At the GGA-PBE level, In<sub>3</sub>Mg (P6<sub>3</sub>/mmc) shows a mass density of 5.96 g/cm3, an E<sub>hull</sub> (compound itself excluded from the hull) of 22 meV per atom, a cohesive energy E<sub>c</sub> of 2.14 eV atom⁻¹ and a DOS at the Fermi level of 0.51 per eV per atom.